Computed values

tBuCOOH adsorbed on bare Cu(111), not dissociated, surface concentration 1.14E14 cm-2; r2SCAN+rVV10; surface preparation energy (distortion to the adsorption geometry) 0.04 eV; adsorbate deformation energy 0.08 eV; interaction energy of adsorbate and substrate frozen in their adsorbed geometries -0.94 eV; nonlocal vdW term of the adsorption energy -0.40 eV
hydrogen atom bound to the bare cobalt(0001) surface, surface concentration 1.19E14 cm-2; r2SCAN+rVV10; surface preparation energy (distortion to the adsorption geometry) 0.02 eV; interaction energy of adsorbate and substrate frozen in their adsorbed geometries -3.02 eV; nonlocal vdW term of the adsorption energy -0.04 eV; adsorption-induced change in zero-point energy 0.18 eV; highest harmonic wavenumber of the adsorbate 1181 1/cm
BuOH adsorbed on amorphous HfO2 with 6.7 OH per nm², not dissociated, surface concentration 0.84E14 cm-2; r2SCAN+rVV10 (remark: one small patch, and a learned potential made the glass); surface preparation energy (distortion to the adsorption geometry) 0.63 eV; adsorbate deformation energy 0.11 eV; interaction energy of adsorbate and substrate frozen in their adsorbed geometries -2.18 eV; nonlocal vdW term of the adsorption energy -0.54 eV
HCOOH/β-Si3N4(0001) with 6.0 NH2 and 6.0 NH per nm², not dissociated, surface concentration 0.67E14 cm-2; r2SCAN+rVV10; surface preparation energy (distortion to the adsorption geometry) 0.20 eV; adsorbate deformation energy 0.23 eV; interaction energy of adsorbate and substrate frozen in their adsorbed geometries -1.19 eV; nonlocal vdW term of the adsorption energy -0.14 eV; adsorption-induced change in zero-point energy -0.01 eV; highest harmonic wavenumber of the adsorbate 2964 1/cm
GaMe3 adsorbed on Si(100)-(2×1), with one Cl on each dimer atom, coverage 0.85 per nm², intact; r2SCAN+rVV10 (remark: at best metastable, as a reacted form is lower in r2SCAN+rVV10); surface preparation energy (distortion to the adsorption geometry) 0.00 eV; adsorbate deformation energy 0.01 eV; interaction energy of adsorbate and substrate frozen in their adsorbed geometries -0.38 eV; nonlocal vdW term of the adsorption energy -0.24 eV
NMe3 adsorbed on bare W(110), not dissociated, surface concentration 0.88E14 cm-2; r2SCAN+rVV10; surface preparation energy (distortion to the adsorption geometry) 0.14 eV; adsorbate deformation energy 0.08 eV; interaction energy of adsorbate and substrate frozen in their adsorbed geometries -1.64 eV; nonlocal vdW term of the adsorption energy -0.47 eV
clean alpha-phase Al2O3(0001) substrate after ClF3 adsorption, not dissociated, surface concentration 0.73E14 cm-2; r2SCAN+rVV10 (remark: at best metastable, as a reacted form is lower in r2SCAN+rVV10); surface preparation energy (distortion to the adsorption geometry) 0.33 eV; adsorbate deformation energy 0.37 eV; interaction energy of adsorbate and substrate frozen in their adsorbed geometries -1.96 eV; nonlocal vdW term of the adsorption energy -0.24 eV; adsorption-induced change in zero-point energy 0.03 eV; highest harmonic wavenumber of the adsorbate 706 1/cm
ZnEt2 adsorbed on bare MgO(100), not dissociated, surface concentration 0.71E14 cm-2; r2SCAN+rVV10; surface preparation energy (distortion to the adsorption geometry) 0.12 eV; adsorbate deformation energy 0.39 eV; interaction energy of adsorbate and substrate frozen in their adsorbed geometries -1.45 eV; nonlocal vdW term of the adsorption energy -0.38 eV
C2H4 adsorbed on the clean AlN(10-10) surface, not dissociated, surface concentration 1.08E14 cm-2; r2SCAN+rVV10; surface preparation energy (distortion to the adsorption geometry) 0.73 eV; adsorbate deformation energy 2.43 eV; interaction energy of adsorbate and substrate frozen in their adsorbed geometries -4.86 eV; nonlocal vdW term of the adsorption energy -0.21 eV; adsorption-induced change in zero-point energy 0.10 eV; highest harmonic wavenumber of the adsorbate 3082 1/cm
SF6 adsorbed on the clean RuAl(110) surface, not dissociated, surface concentration 1.00E14 cm-2; r2SCAN+rVV10 (remark: at best metastable, as a reacted form is lower in r2SCAN+rVV10); surface preparation energy (distortion to the adsorption geometry) 0.00 eV; adsorbate deformation energy 0.00 eV; interaction energy of adsorbate and substrate frozen in their adsorbed geometries -0.28 eV; nonlocal vdW term of the adsorption energy -0.22 eV
MoF6 adsorbed on chlorinated rutile TiO2(110) with 2.6 terminal and 2.6 bridging Cl per nm², not dissociated, surface concentration 0.87E14 cm-2; r2SCAN+rVV10; surface preparation energy (distortion to the adsorption geometry) 0.08 eV; adsorbate deformation energy 0.11 eV; interaction energy of adsorbate and substrate frozen in their adsorbed geometries -1.05 eV; nonlocal vdW term of the adsorption energy -0.45 eV
AlMeCl2 adsorbed on Si0.5Ge0.5(100)-(2×1), with one H on each dimer atom, not dissociated, surface concentration 0.82E14 cm-2; r2SCAN+rVV10 (remark: one random arrangement of the alloy); surface preparation energy (distortion to the adsorption geometry) 0.11 eV; adsorbate deformation energy 0.18 eV; interaction energy of adsorbate and substrate frozen in their adsorbed geometries -1.04 eV; nonlocal vdW term of the adsorption energy -0.32 eV
NH3 on alpha-cristobalite SiO2(101) bearing 4.9 surface Si-H bonds per nm², not dissociated, surface concentration 0.61E14 cm-2; r2SCAN+rVV10; surface preparation energy (distortion to the adsorption geometry) 0.04 eV; adsorbate deformation energy 0.00 eV; interaction energy of adsorbate and substrate frozen in their adsorbed geometries -0.29 eV; nonlocal vdW term of the adsorption energy -0.10 eV; adsorption-induced change in zero-point energy 0.05 eV; highest harmonic wavenumber of the adsorbate 3593 1/cm
imidazole adsorbed on bare TiN(100), not dissociated, surface concentration 0.86E14 cm-2; r2SCAN+rVV10; surface preparation energy (distortion to the adsorption geometry) 0.09 eV; adsorbate deformation energy 0.03 eV; interaction energy of adsorbate and substrate frozen in their adsorbed geometries -1.26 eV; nonlocal vdW term of the adsorption energy -0.31 eV
WCl5 on clean Rh(111), not dissociated, surface concentration 1.01E14 cm-2; r2SCAN+rVV10 (remark: the clean slab may have lower forms; at best metastable, as a reacted form is lower in r2SCAN+rVV10); surface preparation energy (distortion to the adsorption geometry) 0.35 eV; adsorbate deformation energy 2.45 eV; interaction energy of adsorbate and substrate frozen in their adsorbed geometries -7.38 eV; nonlocal vdW term of the adsorption energy -0.99 eV; adsorption-induced change in zero-point energy 0.02 eV; highest harmonic wavenumber of the adsorbate 344 1/cm
Ta(NMe2)5 adsorbed on hydroxylated rutile SnO2(110), with 4.7 terminal OH and 4.7 bridging OH per nm², not dissociated, surface concentration 0.78E14 cm-2; r2SCAN+rVV10 (remark: the gap nearly closes, so it's sensitive to the cell and method); surface preparation energy (distortion to the adsorption geometry) 0.03 eV; adsorbate deformation energy 0.09 eV; interaction energy of adsorbate and substrate frozen in their adsorbed geometries -1.06 eV; nonlocal vdW term of the adsorption energy -0.72 eV
Ti(NMe2)4 adsorbed on bare Mo(110), not dissociated, surface concentration 0.89E14 cm-2; r2SCAN+rVV10; surface preparation energy (distortion to the adsorption geometry) 0.44 eV; adsorbate deformation energy 1.90 eV; interaction energy of adsorbate and substrate frozen in their adsorbed geometries -5.84 eV; nonlocal vdW term of the adsorption energy -1.32 eV
GaEt3 adsorbed on Ru(0001), with a quarter layer of O in hcp hollows (2×2), not dissociated, surface concentration 0.99E14 cm-2; r2SCAN+rVV10 (remark: at best metastable, as a reacted form is lower in r2SCAN+rVV10); surface preparation energy (distortion to the adsorption geometry) 0.07 eV; adsorbate deformation energy 0.34 eV; interaction energy of adsorbate and substrate frozen in their adsorbed geometries -2.47 eV; nonlocal vdW term of the adsorption energy -0.89 eV
EtSH adsorbed on bare bixbyite Y2O3(111), not dissociated, surface concentration 0.52E14 cm-2; r2SCAN+rVV10 (remark: at best metastable, as a reacted form is lower in r2SCAN+rVV10); surface preparation energy (distortion to the adsorption geometry) 0.06 eV; adsorbate deformation energy 0.03 eV; interaction energy of adsorbate and substrate frozen in their adsorbed geometries -1.17 eV; nonlocal vdW term of the adsorption energy -0.27 eV